Calculated properties

Formula; Symmetry; Case; Method; Remark; Result
BN; Fmm2; -; GFN1-xTB (tight binding); doubtful; direction-averaged hole mass mh (harmonic mean) 1.358 m₀
LuSe5; Cmcm; +3% biaxial strain in the (010) plane; rev-vdW-DF2; -; mean atomic volume 28 Å^3/atom